Calculated properties

interfacial O-vacancy–NH complex at the orthorhombic Hf₀.₅Zr₀.₅O₂(100)/amorphous SiO₂ interface, 0.3 Å from interface 1, on the orthorhombic Hf₀.₅Zr₀.₅O₂ side by TASK (remark: one site in one model; a metastable level in HSE06; the passivant doesn't stay bonded at the defect; a nearby site is lower; a lower state of another sort isn't counted; includes a wider rearrangement of the stack; its depth differs with its charge; the same calculation in HSE06 missed its lab check) -> (+3/+2) charge transition level above the VBM of orthorhombic Hf₀.₅Zr₀.₅O₂ 1.89 eV
interstitial O near the interface of orthorhombic Hf0.5Zr0.5O2(100) on amorphous Al2O3, 4.1 Å into the amorphous Al2O3 from interface 1, bonded to 3 Al at charge 0, bonded to 3 Al at charge -2 by HISS (remark: one site in one model; the defect moves or rebonds away from this site; the same calculation in HSE06 missed its lab check) -> (0/-2) charge transition level above the VBM of orthorhombic Hf₀.₅Zr₀.₅O₂ 2.81 eV